First-principles data

| Formula | Case | Functional | Remark | Result |
|---|---|---|---|---|
| reaction in which H2O2 in water oxidizes the aluminum–nitrogen bond of the AlN model cluster AlCl2(H2O)-NH2 | 3 further explicit waters, etchant at 1 mol/L, multistep oxidation | LC-ωPBE-D3(BJ)/SMD//B3LYP-D4 | this method missed its lab check; B3LYP-D4 and ωB97M-V disagree, so the saddle may be misplaced; the metal has fewer neighbors than in many solids, so may react far more easily than its film; the metal may hold too few waters; ωB97M-V's barriers on metals are below measured ones | Gibbs energy barrier at 25 °C (largest rise from the reactants or any minimum reached first) 187.4 kJ/mol; log10 of the Eyring rate per bond in s⁻¹ (25 °C, 1 mol/L of etchant) -20.0 |
| Ge-Ge bond scission of the Ge model cluster GeH(GeH3)2-GeH3 by H3O⁺-mediated acid hydrolysis in water | 3 further explicit waters, etchant at 1 mol/L, an alternative to the lowest path found, direct path with no adduct | r2SCAN-D4/SMD//B3LYP-D4 | this method missed its lab check; ωB97M-V's barriers for Ge and SiGe are far above those from measured etch rates | Gibbs energy barrier at 25 °C (largest rise from the reactants or any minimum reached first) 186.5 kJ/mol |
| the aqueous cleavage of the Si-O bond of SiF3-OHf(OH)3 (a cluster model of a silicate of Hf) by water (helped by H3PO4) | 3 further explicit waters, etchant at 1 mol/L, an alternative to the lowest path found, associative path | LC-ωPBE-D3(BJ)/SMD//B3LYP-D4 | this method missed its lab check; rough, as a constrained structure stands in for a saddle; the metal has fewer neighbors than in many solids, so may react far more easily than its film; the metal may hold too few waters; forms with a further bridge, which can be much lower, were left out | Gibbs energy barrier at 25 °C (largest rise from the reactants or any minimum reached first) 54.4 kJ/mol |
| the aqueous oxidation of the Si-H bond of Si(SiH3)(OH)2-H (a cluster model of silicon) by peracetic acid with HF | 3 further explicit waters, etchant at 1 mol/L, its parts already together, an alternative to the lowest path found, one-step oxidation | PBE0-D3(BJ)/SMD//B3LYP-D4 | this method missed its lab check | Gibbs energy barrier at 25 °C (largest rise from the reactants or any minimum reached first) 93.6 kJ/mol |
| In-O bond-breaking reaction in wet etching of In silicate by aqueous HCl (cluster model In(OH)2(H2O)-OSi(OH)3) | 3 further explicit waters, etchant at 1 mol/L, its parts already together, a path on which the metal first binds the new group | LC-ωPBE-D3(BJ)/SMD//B3LYP-D4 | this method missed its lab check; the metal has fewer neighbors than in many solids, so may react far more easily than its film; the metal may hold too few waters; ωB97M-V's barriers on metals are below measured ones; forms with a further bridge, which can be much lower, were left out | Gibbs energy barrier at 25 °C (largest rise from the reactants or any minimum reached first) 28.9 kJ/mol; log10 of the Eyring rate per bond in s⁻¹ (25 °C, 1 mol/L of preassociated etchant) 7.7 |
| aqueous cleavage of the Ga-O bond of Ga(OH)2(H2O)-OSn(OH)3 (a cluster model of an oxide of In, Ga, Zn or Sn, such as IGZO or ITO) by oxalic acid | 3 further explicit waters, etchant at 1 mol/L, a path on which the metal first binds the new group | PBE0-D3(BJ)/SMD//B3LYP-D4 | this method missed its lab check; the metal has fewer neighbors than in many solids, so may react far more easily than its film; the metal may hold too few waters; ωB97M-V's barriers on metals are below measured ones; forms with a further bridge, which can be much lower, were left out | Gibbs energy barrier at 25 °C (largest rise from the reactants or any minimum reached first) 46.8 kJ/mol; log10 of the Eyring rate per bond in s⁻¹ (25 °C, 1 mol/L of etchant) 4.6 |
| aqueous reaction Si(NH2)3-NH2 + H3PO4 + H3O⁺ (Si–N cleavage, silicon nitride cluster model) | 3 further explicit waters, etchant at 1 mol/L, its parts already together, associative path | r2SCAN-D4/SMD//B3LYP-D4 | this method missed its lab check; ωB97M-V's Si-N barriers are far below those from measured etch rates | Gibbs energy barrier at 25 °C (largest rise from the reactants or any minimum reached first) 56.6 kJ/mol; log10 of the Eyring rate per bond in s⁻¹ (25 °C, 1 mol/L of preassociated etchant) 2.9 |
| aqueous cleavage of the Ge-O bond of Ge(GeH3)2(OH)-OGeH3 (a cluster model of germanium's native oxide) by acid hydrolysis with H3O⁺ | 3 further explicit waters, etchant at 1 mol/L, associative path | ωB97M-V/C-PCM//B3LYP-D4 | this method missed its lab check | Gibbs energy barrier at 25 °C (largest rise from the reactants or any minimum reached first) 45.7 kJ/mol; log10 of the Eyring rate per bond in s⁻¹ (25 °C, 1 mol/L of etchant) 4.8 |
| the aqueous cleavage of the Si-O bond of Si(CH3)(OH)2-OSi(OH)3 (a cluster model of a low-k organosilicate) by HF with HCl | 3 further explicit waters, etchant at 1 mol/L, its parts already together, an alternative to the lowest path found, associative path | ωB97M-V/C-PCM//B3LYP-D4 | this method missed its lab check | Gibbs energy barrier at 25 °C (largest rise from the reactants or any minimum reached first) 55.2 kJ/mol |
| aqueous cleavage of the Si-O bond of Si(OSiH3)2(O⁻)-OSiH3 (a cluster model of SiO2 in an alkali) by water | 3 further explicit waters, in pure water, associative path | r2SCAN-D4/SMD//B3LYP-D4 | this method missed its lab check | Gibbs energy barrier at 25 °C (largest rise from the reactants or any minimum reached first) 69.1 kJ/mol; log10 of the Eyring rate per bond in s⁻¹ (25 °C, in pure water) 0.7 |
| Si-O bond breaking in SiH(CH3)2-OSiH3 by water attack in aqueous solution, as a cluster model of a silylated oxide or low-k film | 3 further explicit waters, in pure water, direct path with no adduct | ωB97M-V/C-PCM//B3LYP-D4 | this method missed its lab check | Gibbs energy barrier at 25 °C (largest rise from the reactants or any minimum reached first) 128.1 kJ/mol; log10 of the Eyring rate per bond in s⁻¹ (25 °C, in pure water) -9.7 |
| HF/H3O⁺ attack on the Si-N bond of Si(NH2)2-NH in the cyclic Si3N4 model cluster Si(NH2)2NH(SiH2NH) in aqueous solution | 3 further explicit waters, etchant at 1 mol/L, its parts already together, associative path | ωB97M-V/SMD//B3LYP-D4 | this method missed its lab check; ωB97M-V's Si-N barriers are far below those from measured etch rates | Gibbs energy barrier at 25 °C (largest rise from the reactants or any minimum reached first, even off the path) 15.4 kJ/mol; log10 of the Eyring rate per bond in s⁻¹ (25 °C, 1 mol/L of preassociated etchant) 10.1 |
| aqueous cleavage of the Ge-O bond of Ge(GeH3)3-OH (a cluster model of germanium) by OH⁻ | 3 further explicit waters, etchant at 1 mol/L, associative path | ωB97M-V/SMD//B3LYP-D4 | this method missed its lab check; rough, as its top isn't a saddle | Gibbs energy barrier at 25 °C (largest rise from the reactants or any minimum reached first) 36.6 kJ/mol; log10 of the Eyring rate per bond in s⁻¹ (25 °C, 1 mol/L of etchant) 6.4; log10 of the second-order Eyring rate constant per bond in L mol⁻¹ s⁻¹ (25 °C, dilute limit) 6.4 |
| aqueous cleavage of the Si-O bond of Si(OH)3-OAs(OH)2 (a cluster model of arsenic-doped oxide) by water (helped by NH3) | 3 further explicit waters, etchant at 1 mol/L, an alternative to the lowest path found, associative path | PBE0-D3(BJ)/SMD//B3LYP-D4 | this method missed its lab check | Gibbs energy barrier at 25 °C (largest rise from the reactants or any minimum reached first) 62.3 kJ/mol |
| the aqueous cleavage of the Si-O bond of Si(OH)3-OH by acid hydrolysis with H3O⁺ | 1 further explicit water, etchant at 1 mol/L, associative path | PBE0-D3(BJ)/SMD//B3LYP-D4 | this method missed its lab check; with so few waters the barrier may be far off | Gibbs energy barrier at 25 °C (largest rise from the reactants or any minimum reached first) 60.5 kJ/mol; log10 of the Eyring rate per bond in s⁻¹ (25 °C, 1 mol/L of etchant) 2.2 |
| scission of the Si-N bond of Si(OH)3-NHSi(OH)3 (a Si3N4 model cluster) by H2PO4⁻ in aqueous solution | 3 further explicit waters, etchant at 1 mol/L, associative path | ωB97M-V/SMD//B3LYP-D4 | this method missed its lab check; ωB97M-V's Si-N barriers are far below those from measured etch rates | Gibbs energy barrier at 25 °C (largest rise from the reactants or any minimum reached first) 59.5 kJ/mol; log10 of the Eyring rate per bond in s⁻¹ (25 °C, 1 mol/L of etchant) 2.4; log10 of the second-order Eyring rate constant per bond in L mol⁻¹ s⁻¹ (25 °C, dilute limit) 4.4 |